Simulation summary

Compound & Symmetry & System & Functional & Shift of the outer O atoms toward the vacuum, relative to the slab midplane [Å] \\
\hline
Mn3Ca2O8 & No. 12 & (110) surface plane, outermost layer O, subsurface O and Ca & r2SCAN+U & -0.15 \\